Calculated properties

According to HSE06, LuZr3N4 [Pm-3m, cubic] (remark: doubtful: it includes the strain energy of another functional's geometry) has an energy of formation of -1.90 eV per atom. At the PBEsol level, Mg3TaIr4 [P4/mmm, tetragonal] shows an elastic constant C33 of 272.2 GPa, an elastic constant C44 of 116.7 GPa, a Poisson's ratio (Hill average) of 0.275, a longitudinal speed of sound in a polycrystal of 4.779 km/s, a transverse speed of sound in a polycrystal of 2.663 km/s and an elastic Debye temperature of 359.2 K. At the PBEsol level, La2Se3S [Imm2] shows a calculated band gap of 1.07 eV. At the PET-OMat-S (machine-learned potential) level, VMn3Ge2C2 [P3m1] shows a shear modulus (Hill average) of 73.24 GPa, a Young's modulus (Hill average) of 191.3 GPa, an elastic constant C11 of 259.5 GPa, an elastic constant C12 of 110.2 GPa, an elastic constant C13 of 120.9 GPa and an elastic constant C33 of 255.7 GPa.